First-principles data

Task: estimate the optB88-vdW//rev-vdW-DF2 result for the reaction Ir(CH2CHCHCH2)(Cp)* + H* → Ir(CH2CHCHCH2)* + CpH* on Ir(211) precovered with 5.5 H per nm² (slab area 1.82 × 10⁻¹⁴ cm² per cell) (remark: the same calculation in rev-vdW-DF2 missed its lab check on clean surfaces' barriers; the barrier may be far too high, as the path may not begin at the reactant's lowest pose; the barrier may be too low, as DFT didn't follow the whole path; a lower path may have been missed; DFT didn't follow the whole path; the saddle is mainly another motion than the bond's breaking).
Answer: activation energy E_a (reference: reactants adsorbed separately) 2.17 eV

Task: estimate the optB88-vdW//rev-vdW-DF2 result for the reaction Ti(N(CH3)2)* + H* → Ti* + HN(CH3)2* on Si/Ti-terminated Ti5Si3(0001) (remark: the same calculation in rev-vdW-DF2 missed its lab check; the program warned about an electronic state; the saddle is only one stage's, and another may be higher; DFT didn't follow the whole path).
Answer: activation energy E_a (reference: reactants adsorbed separately) 2.01 eV

Task: estimate the RPBE//rev-vdW-DF2 result for the Langmuir–Hinshelwood step BH3* + F* → BH2* + HF* on the (321) surface of Mo precovered with 10.8 F per nm² (slab area 1.11 × 10⁻¹⁴ cm² per cell) (remark: the layer rearranges into a higher form than its reference, and a lower one may exist).
Answer: activation energy E_a (reference: reactants adsorbed separately) 1.15 eV

Task: estimate the optB88-vdW//rev-vdW-DF2 result for the reaction Ni(tmeda)Cl* + AlH(CH3)2Cl* → NiH(tmeda)Cl* + Al(CH3)2Cl* on Al-terminated Ni2Al3(10-11) (tmeda: tetramethylethylenediamine) (remark: the same calculation in rev-vdW-DF2 missed its lab check; the barrier may be far too high, as the path may not begin at the reactant's lowest pose).
Answer: activation energy E_a (reference: reactants adsorbed separately) 1.05 eV

Q: What does optB88-vdW//rev-vdW-DF2 give for the reaction Ru(cymene)(chd)* + O* → Ru(cyclo[C(CH(CH3)2)CHCHC(CH2)CHCH])(chd)* + OH* on Ru(0001) precovered with 5.0 O per nm² (1.59 nm² cell, chd: 1,3-cyclohexadiene, cymene: p-cymene) (remark: the same calculation in rev-vdW-DF2 missed its lab check on clean surfaces' barriers)?
A: The activation energy E_a (reference: reactants adsorbed separately) is 1.59 eV.

Task: estimate the r²SCAN+rVV10//rev-vdW-DF2 result for the reaction Rh(MeCp)(chd)* + O* → Rh(MeCp)* + cyclo[CH(O)CH2CH2CHCHCH]* on Rh(111) precovered with 7.6 O per nm² (1.57 nm² cell, chd: 1,3-cyclohexadiene) (remark: the same calculation in rev-vdW-DF2 missed its lab check on clean surfaces' barriers; includes a transfer of charge that depends on the cell, and is probably overstated; the layer has a lower arrangement that the search missed; the layer rearranges into a higher form than its reference, and a lower one may exist; the search may have missed a lower arrangement of the layer; the path may rise further; only an estimate, as no saddle converged; the slab's lower magnetic state isn't used).
Answer: activation energy E_a (reference: reactants adsorbed separately) 1.34 eV

Task: estimate the rev-vdW-DF2 result for the reaction Al(C2H5)3* + RuF5* → Al(C2H5)3F* + RuF4* on Al/Ru-terminated RuAl(110) (remark: this method missed its lab check; further bonds break past the saddle).
Answer: activation energy E_a (reference: reactants adsorbed separately) 0.44 eV

Task: estimate the rev-vdW-DF2 result for the reaction TiCl4* + SiH3* → TiCl3* + SiH3Cl* on Si/Ti-terminated C54-TiSi2(131) (axes a < b < c) (remark: this method missed its lab check; the saddle has no imaginary mode on a rigid slab; the barrier may be too low, as DFT didn't follow the whole path).
Answer: activation energy E_a (reference: reactants adsorbed separately) 1.31 eV